Computed values

glassy InGaZnO4, Zn atom (bonded to 5 O; 3.64 Å from the defect) at interstitial H (charge +1; as a hydroxyl; nearest metals Zn at 2.6 Å, In at 2.6 Å, Ga at 2.6 Å, In at 2.7 Å and Zn at 2.8 Å) | LAK on r²SCAN geometries (remark: such values missed their lab check; a learned potential made the glass; includes a lasting rearrangement of the glass) | quadrupole coupling C_Q of ⁶⁷Zn: -23.6 MHz